Calculated properties

Formula, Symmetry, Case, Theory, Computed bandgap energy [eV]
trigonal BGaP2, "P3m1, trigonal", "+1.6% biaxial strain in the (0001) plane, other dimensions held", HSE06@PBE, 1.2